YNi2Ge2 (space group I4/mmm), r2SCAN structure; HSE06 + Boltzmann transport with a constant mean free path (remark: the same calculation in r2SCAN missed its lab check); Hall carrier concentration n_H at 295 K (from the magnitude of the mean R_H) 38.9 ×10²² cm⁻³; μ_H(295 K) per nm of mean free path 0.146 cm2/V·s
Rb-Au compound Rb2Au3 (space group Immm), r²SCAN geometry, a < b < c setting; r²SCAN + Boltzmann transport with a constant mean free path (remark: this method missed its lab check; so anisotropic that a polycrystal's value can lie far from the mean); Hall carrier concentration n_H at 295 K (from the magnitude of the mean R_H) 1.49 ×10²² cm⁻³; μ_H(295 K) per nm of mean free path 1.37 cm2/V·s
scandium cobalt silicide (ScCo2Si2) (space group I4/mmm), crystal structure from r2SCAN; HSE06 + Boltzmann transport with a constant mean free path (remark: the same calculation in r2SCAN missed its lab check); Hall carrier concentration n_H at 295 K (from the magnitude of the mean R_H) 2.65 ×10²² cm⁻³; μ_H(295 K) per nm of mean free path 1.58 cm2/V·s
Lu4Rh7Ge6 (space group Im-3m), r2SCAN structure; LAK + Boltzmann transport with a constant mean free path (remark: the same calculation in r2SCAN missed its lab check; the mean Hall coefficient's sign depends on the scattering that is assumed); Hall carrier concentration n_H at 295 K (from the magnitude of the mean R_H) 1.31 ×10²² cm⁻³; μ_H(295 K) per nm of mean free path 2.16 cm2/V·s
Mg-Ga compound Mg2Ga (space group P-62c), crystal structure from r2SCAN; PBEsol + Boltzmann transport with a constant mean free path (remark: the same calculation in r2SCAN missed its lab check); Hall carrier concentration n_H at 295 K (from the magnitude of the mean R_H) 6.84 ×10²² cm⁻³; μ_H(295 K) per nm of mean free path 0.529 cm2/V·s
niobium nickel germanide (NbNiGe) (space group Pnma), r2SCAN-relaxed structure, b < a < c; r²SCAN+SOC + Boltzmann transport with a constant mean free path (remark: the same calculation in r2SCAN missed its lab check; so anisotropic that a polycrystal's value can lie far from the mean); Hall carrier concentration n_H at 295 K (from the magnitude of the mean R_H) 27.4 ×10²² cm⁻³; μ_H(295 K) per nm of mean free path 0.117 cm2/V·s
Sr2GeN2 (space group Cmce), r²SCAN geometry, a < b < c setting; PBEsol + Boltzmann transport with a constant mean free path (remark: the same calculation in r2SCAN missed its lab check; its Fermi surface is small, so slight doping could change this greatly; the mean Hall coefficient's sign depends on the scattering that is assumed; so anisotropic that a polycrystal's value can lie far from the mean); Hall carrier concentration n_H at 295 K (from the magnitude of the mean R_H) 0.0638 ×10²² cm⁻³; μ_H(295 K) per nm of mean free path 3.10 cm2/V·s
lanthanum rhodium silicide (La2RhSi3) (space group P6/mmm), crystal structure from r2SCAN; r²SCAN + Boltzmann transport with a constant mean free path (remark: this method missed its lab check; the bands' parts of the mean Hall coefficient nearly cancel, so unequal scattering could change even its sign); Hall carrier concentration n_H at 295 K (from the magnitude of the mean R_H) 1.05 ×10²² cm⁻³; μ_H(295 K) per nm of mean free path 1.91 cm2/V·s
calcium platinum germanide (CaPtGe2) (space group Immm), r²SCAN geometry, a < b < c setting; PBEsol + Boltzmann transport with a constant mean free path (remark: the same calculation in r2SCAN missed its lab check; so anisotropic that a polycrystal's value can lie far from the mean); Hall carrier concentration n_H at 295 K (from the magnitude of the mean R_H) 9.21 ×10²² cm⁻³; μ_H(295 K) per nm of mean free path 0.299 cm2/V·s
orthorhombic Cu2GeSe3 (space group Imm2), r2SCAN-relaxed structure, a < c < b; r²SCAN + Boltzmann transport with a constant mean free path (remark: this method missed its lab check; it has a gap, or nearly one, in some functional, so may be no metal; so anisotropic that a polycrystal's value can lie far from the mean); Hall carrier concentration n_H at 295 K (from the magnitude of the mean R_H) 0.148 ×10²² cm⁻³; μ_H(295 K) per nm of mean free path 3.57 cm2/V·s
tantalum ruthenium boride (TaRuB) (space group Pmma), relaxed using the r2SCAN functional, b the shortest axis and a the longest; PBEsol + Boltzmann transport with a constant mean free path (remark: the same calculation in r2SCAN missed its lab check; so anisotropic that a polycrystal's value can lie far from the mean); Hall carrier concentration n_H at 295 K (from the magnitude of the mean R_H) 1.63 ×10²² cm⁻³; μ_H(295 K) per nm of mean free path 2.85 cm2/V·s
lanthanum rhodium silicide (LaRh2Si2) (space group I4/mmm), crystal structure from r2SCAN; r²SCAN+SOC + Boltzmann transport with a constant mean free path (remark: the same calculation in r2SCAN missed its lab check); Hall carrier concentration n_H at 295 K (from the magnitude of the mean R_H) 13.8 ×10²² cm⁻³; μ_H(295 K) per nm of mean free path 0.286 cm2/V·s